Calculated properties

ScAgSSe (Cm) (-3% biaxial strain in the (010) plane) was studied in DFT-r2SCAN, where its minimum optical phonon frequency ω$_{min}$ at the Γ point (imaginary modes negative) equals 54.17 1/cm.

Within DFT-r2SCAN, SnPtGe (No. 216) is found to have an electrical resistivity at 300 K of 18.7 micro-ohm cm.